First-principles data

compound & space group & functional & mean atomic volume [Å3/atom] \\
\hline
cubic perovskite BaMoO3 & No. 221 & SCAN & 13.2 \\